crystal & case & method & remark & result \\
\hline
aqueous GeF$_{3}$-OGe(OH)$_{3}$ + F⁻ reaction (Ge–O cleavage, GeO$_{2}$ cluster model) & 3 additional explicit water molecules, 1 M etchant, associative pathway, not the lowest path found & ωB97M-V/SMD//B3LYP-D4 & this method missed its lab check; rough, as a constrained structure stands in for a saddle & largest free energy barrier at 25 °C measured from the reactants or any preceding minimum 36.5 kJ/mol \\
Ge-Cl cleavage by H$_{3}$PO$_{4}$(aq) in Ge(OH)$_{3}$-Cl & associative pathway, 3 additional explicit waters, etchant concentration 1 mol/L & LC-ωPBE-D3(BJ)/SMD//B3LYP-D4 & this method missed its lab check & largest free energy barrier at 25 °C measured from the reactants or any preceding minimum 29.1 kJ/mol; log10 of the per-bond transition state theory rate in s⁻¹ at 25 °C in 1 M etchant 7.7 \\
In–N bond cleavage in In(OH)$_{2}$(H$_{2}$O)-NHIn(OH)$_{2}$(H$_{2}$O) (a cluster model of InN) by HCl in aqueous solution & 3 more waters included explicitly, 1 mol dm⁻³ etchant with its components already associated, metal first takes up the new ligand & PBE0-D3(BJ)/SMD//B3LYP-D4 & this method missed its lab check; the metal has fewer neighbors than in many solids, so may react far more easily than its film; the metal may hold too few waters; ωB97M-V's barriers on metals are below measured ones; forms with a further bridge, which can be much lower, were left out & largest free energy barrier at 25 °C measured from the reactants or any preceding minimum 54.4 kJ/mol; common logarithm of the transition-state theory (TST) rate per bond per second with 1 molar pre-associated etchant at 25 °C 3.3 \\
combined attack of HF(aq) and H$_{3}$O⁺(aq) that cleaves the Si–N bond in silicon nitride modeled as the cluster Si(NH$_{2}$)(OH)$_{2}$-NH$_{2}$ & associative route in 1 M pre-associated etchant with 3 extra explicit solvent waters, an alternative to the lowest-lying route located & ωB97M-V/SMD//B3LYP-D4 & this method missed its lab check; ωB97M-V's Si-N barriers are far below those from measured etch rates & largest free energy barrier at 25 °C measured from the reactants or any preceding minimum 48.2 kJ/mol \\
wet-etch step in which aqueous NH$_{2}$O⁻ breaks the Si-O bond of the SiO$_{2}$ cluster model Si(OSiH$_{3}$)(OH)$_{2}$-OSiH$_{3}$ & associative pathway, 3 additional explicit waters, etchant concentration 1 mol/L & ωB97M-V/SMD//B3LYP-D4 & this method missed its lab check & largest free energy barrier at 25 °C measured from the reactants or any preceding minimum 58.1 kJ/mol; log10 of the per-bond transition state theory rate in s⁻¹ at 25 °C in 1 M etchant 2.6; dilute-limit log k at 25 °C (k = second-order Eyring rate constant per bond in M⁻¹ s⁻¹) 7.7 \\
the aqueous cleavage of the Si-O bond of SiF3-OSi(OH)F2 (a cluster model of SiO2) by acid hydrolysis with H3O⁺ & 3 further explicit waters, etchant at 1 mol/L, associative path & ωB97M-V/SMD//B3LYP-D4 & this method missed its lab check; probably too high, as the hydronium must stay beside the bond & largest free energy barrier at 25 °C measured from the reactants or any preceding minimum 71.4 kJ/mol; log10 of the per-bond transition state theory rate in s⁻¹ at 25 °C in 1 M etchant 0.3; dilute-limit log k at 25 °C (k = second-order Eyring rate constant per bond in M⁻¹ s⁻¹) 0.3 \\
the aqueous cleavage of the Zn-O bond of Zn(OH)(H2O)2-OIn(OH)2(H2O) (a cluster model of an oxide of In, Ga, Zn or Sn, such as IGZO or ITO) by H3PO4 & 3 further explicit waters, etchant at 1 mol/L, an alternative to the lowest path found, a path on which the metal first binds the new group & r²SCAN-D4/SMD//B3LYP-D4 & this method missed its lab check; the metal has fewer neighbors than in many solids, so may react far more easily than its film; the metal may hold too few waters; ωB97M-V's barriers on metals are below measured ones; forms with a further bridge, which can be much lower, were left out & largest free energy barrier at 25 °C measured from the reactants or any preceding minimum 32.1 kJ/mol \\
Si–O bond cleavage in SiF$_{3}$-OSiH$_{3}$ (a cluster model of SiO$_{2}$) by HCl in aqueous solution & explicit solvation by 3 extra waters, 1 molar etchant in preassociated form, associative channel & r²SCAN-D4/SMD//B3LYP-D4 & this method missed its lab check & largest free energy barrier at 25 °C measured from the reactants or any preceding minimum 79.3 kJ/mol; common logarithm of the transition-state theory (TST) rate per bond per second with 1 molar pre-associated etchant at 25 °C -1.1 \\
aqueous cleavage of the Zn-O bond of Zn(OH)(H2O)2-OZn(OH)(H2O)2 (a cluster model of an oxide of In, Ga, Zn or Sn, such as IGZO or ITO) by two HF & 3 more waters included explicitly, 1 mol dm⁻³ etchant with its components already associated, metal first takes up the new ligand & r²SCAN-D4/SMD//B3LYP-D4 & this method missed its lab check; the metal has fewer neighbors than in many solids, so may react far more easily than its film; the metal may hold too few waters; ωB97M-V's barriers on metals are below measured ones; forms with a further bridge, which can be much lower, were left out & ΔG‡ at 25 °C (maximum rise in G from the reactants or any prior on- or off-path minimum) 31.5 kJ/mol; common logarithm of the transition-state theory (TST) rate per bond per second with 1 molar pre-associated etchant at 25 °C 7.3 \\
Ge-Si bond-breaking step in wet etching of SiGe (modeled by the Ge(SiH$_{3}$)(OH)$_{2}$-SiH$_{3}$ cluster) by liquid water & +3 explicit H2O, pure H2O, associative & r²SCAN-D4/SMD//B3LYP-D4 & this method missed its lab check; ωB97M-V's barriers for Ge and SiGe are far above those from measured etch rates & largest free energy barrier at 25 °C measured from the reactants or any preceding minimum 147.4 kJ/mol; log10 of the Eyring rate constant per bond (s⁻¹) in pure water at 25 °C -13.0 \\
breaking of the Si-O bond in a cluster model of SiO$_{2}$, Si(OSiH$_{3}$)$_{3}$-OH, by HF with H$_{3}$O⁺ participation in the aqueous phase & associative route in 1 M pre-associated etchant with 3 extra explicit solvent waters, an alternative to the lowest-lying route located & LC-ωPBE-D3(BJ)/SMD//B3LYP-D4 & this method missed its lab check & largest free energy barrier at 25 °C measured from the reactants or any preceding minimum 80.5 kJ/mol \\
aqueous cleavage of the Sb-O bond of Sb(OH)2-OSb(OH)2 (a cluster model of the native oxide of a III-V compound of Sb) by F⁻ & 3 additional explicit water molecules, 1 M etchant, associative pathway, not the lowest path found & ωB97M-V/C-PCM//B3LYP-D4 & this method missed its lab check; rough, as a constrained structure stands in for a saddle & largest free energy barrier at 25 °C measured from the reactants or any preceding minimum 49.7 kJ/mol \\
Si–N bond-breaking step in wet etching of silicon nitride by aqueous HF (SiF-NH at one corner of a Si$_{4}$(NH)$_{6}$ cage cluster, H at the others) & 3 additional explicit water molecules, 1 M etchant, associative pathway, not the lowest path found & r²SCAN-D4/SMD//B3LYP-D4 & this method missed its lab check; ωB97M-V's Si-N barriers are far below those from measured etch rates & largest free energy barrier at 25 °C measured from the reactants or any preceding minimum 40.1 kJ/mol \\
aqueous cleavage of the Si-B bond of SiH2(OH)-BH3⁻ (a cluster model of boron-doped silicon) by OH⁻ & 3 additional explicit water molecules, 1 M etchant, direct pathway without adduct formation & DLPNO-CCSD(T)/CBS//B3LYP-D4 plus ωB97M-V/SMD solvation & this method missed its lab check; continuum solvation is poor at so high a charge & largest free energy barrier at 25 °C measured from the reactants or any preceding minimum 159.4 kJ/mol; log10 of the per-bond transition state theory rate in s⁻¹ at 25 °C in 1 M etchant -15.1 \\
the aqueous cleavage of the Si-O bond of SiF3-OAs(OH)2 (a cluster model of arsenic-doped oxide) by water (helped by H3PO4) & 3 further explicit waters, etchant at 1 mol/L, associative path & ωB97M-V/SMD//B3LYP-D4 & this method missed its lab check & largest free energy barrier at 25 °C measured from the reactants or any preceding minimum 40.0 kJ/mol; log10 of the per-bond transition state theory rate in s⁻¹ at 25 °C in 1 M etchant 5.8; dilute-limit log k at 25 °C (k = second-order Eyring rate constant per bond in M⁻¹ s⁻¹) 5.8 \\
Si-F bond scission by H$_{3}$PO$_{4}$ in the halogen-etched Si model cluster Si(SiH$_{3}$)$_{3}$-F in water & associative pathway, 3 additional explicit waters, etchant concentration 1 mol/L & ωB97M-V/C-PCM//B3LYP-D4 & this method missed its lab check & largest free energy barrier at 25 °C measured from the reactants or any preceding minimum 65.5 kJ/mol; log10 of the per-bond transition state theory rate in s⁻¹ at 25 °C in 1 M etchant 1.3 \\